transition-state theory on rev-vdW-DF2//r2SCAN+rVV10 (no better than guessing on published processes) predicts that the initial uptake of tricarbonyl(2,3-dimethylbutadiene)ruthenium after the inhibitor 3-hexyne (100 Pa; a full layer wherever it stays) on clean Ru(0001) vs. a-Si₃N₄, σ(NH₂) = 4.3 nm⁻², σ(NH) = 4.3 nm⁻² (partial pressure of the precursor: 10 Pa) (remark: this method missed its lab check on sticking probabilities; first steps on ideal surfaces, not a film's selectivity; one patch of a glass that a learned potential made; the slab has a lower form; this approach missed its lab check on selectivity; uptake on Ru(0001) is rough) has a base-10 logarithm of the uptake rate on Ru(0001) relative to Si₃N₄ at 150 °C of -9.1, a base-10 logarithm of the uptake rate on Ru(0001) relative to Si₃N₄ at 250 °C of -7.8 and a base-10 logarithm of the uptake rate on Ru(0001) relative to Si₃N₄ at 350 °C of -7.0.